Simulation summary

According to ωB97M-V/SMD//B3LYP-D4, the aqueous cleavage of the Ti-O bond of TiF3-OTi(OH)3 (a cluster model of TiO2) by HF with H3O⁺ (3 further explicit waters, etchant at 1 mol/L, its parts already together, a path on which the metal first binds the new group) (remark: this method missed its lab check; includes the metal's uptake of water; the metal may hold too few waters; forms with a further bridge, which can be much lower, were left out) has an electronic energy of the pre-reaction complex with respect to the separated reactants of -129.5 kJ mol⁻¹, an electronic energy of TS1 (Ti–F bond formation and H transfer) relative to the separated reactants of -115.1 kJ mol⁻¹, an electronic energy of the pre-cleavage intermediate bearing a new non-water ligand on the metal, referenced to the free reactants of -180.3 kJ mol⁻¹, a second-step (Ti–O bond scission) transition-state electronic energy relative to the reactants at infinite separation of -126.8 kJ mol⁻¹ and an E_elec(PC) rel. to isolated reactants of -137.2 kJ mol⁻¹. According to ωB97M-V/SMD//B3LYP-D4, the aqueous cleavage of the Zr-O bond of ZrF3-OZr(OH)3 (a cluster model of ZrO2) by HF (3 further explicit waters, etchant at 1 mol/L, a path on which the metal first binds the new group) (remark: this method missed its lab check; includes the metal's uptake of water; the metal may hold too few waters; forms with a further bridge, which can be much lower, were left out) has an electronic energy of the pre-reaction complex with respect to the separated reactants of -167.0 kJ mol⁻¹, an electronic energy of TS1 (Zr–F bond formation and H transfer) relative to the separated reactants of -126.3 kJ mol⁻¹, an electronic energy of the pre-cleavage intermediate bearing a new non-water ligand on the metal, referenced to the free reactants of -218.6 kJ mol⁻¹, a second-step (Zr–O bond scission) transition-state electronic energy relative to the reactants at infinite separation of -160.3 kJ mol⁻¹ and an E_elec(PC) rel. to isolated reactants of -169.7 kJ mol⁻¹.